DFT results

Compound & Symmetry & Case & Theory & Remark & Formation energy [eV/atom] & expt. \\
\hline
InBAsSb & P3m1 & - & PBE & - & 0.24 & - \\
HfNb5CN5 & #99 & - & PBEsol & - & -1.26 & - \\
InAlPAs & Pmm2 & - & revPBE+D3(BJ) & - & -0.27 & - \\
TaWN2 & #156 & - & r2SCAN & doubtful: it includes the strain energy of another functional's geometry & -0.46 & - \\
HfCO4 & #9 & - & PBE & - & -2.17 & - \\
Rb2Pd3Te4 & #70 & - & PBE & - & -0.65 & - \\
AgCoSbF6 & #102 & - & PBE+U & - & -2.21 & - \\
PbZnSSe & #123 & - & MACE-MPA-0 (machine-learned potential) & - & -0.36 & - \\
NbWS2Se2 & P-6m2 & - & PBE+D3(BJ) & - & -0.85 & - \\
yttrium orthoaluminate (YAlO3) & #167 & - & PBE & doubtful: it includes the strain energy of another functional's geometry & -3.27 & YAlO3 (perovskite, Pnma): formation enthalpy = -1813.4 kJ/mol (298 K) \\
CoCu2 & #225 & - & r2SCAN & - & 0.62 & - \\
Ge2As2Te5 & P3m1 & P3m1 order with 14% unlike pairs & rev-vdW-DF2 & - & -0.04 & - \\
AgAlMo2O8 & #13 & - & r2SCAN+rVV10 & doubtful: it includes the strain energy of another functional's geometry & -2.21 & - \\
YSc6AlN8 & #25 & - & PBEsol & doubtful: it includes the strain energy of another functional's geometry & -2.13 & - \\
Al2InGaO6 & P-6m2 & - & PBEsol & - & -2.10 & - \\
Ti2Pt2GeSi & Pmn21 & - & r2SCAN & - & -0.96 & - \\
ordered InP0.25Sb0.75 & #25 & - & r2SCAN & - & -0.25 & - \\
LiAgB2C2 & #44 & - & PBEsol & - & 0.04 & - \\
ordered Ti0.5Zr0.5N & #123 & - & rev-vdW-DF2 & - & -1.95 & - \\
CaMgFeH6 & F-43m & - & r2SCAN & - & -0.44 & - \\
Sn2CdSe3 & P-3m1 & - & PET-OMAD-S (machine-learned potential) & - & -0.45 & - \\
K4HgP2 & #166 & - & PBEsol & - & -0.37 & - \\
KAlHf2O6 & #123 & - & PBEsol & - & -2.55 & - \\
marcasite-type iron diphosphide & #58 & - & PBEsol & - & -0.68 & formation enthalpy = -42 kcal/mol (298 K) \\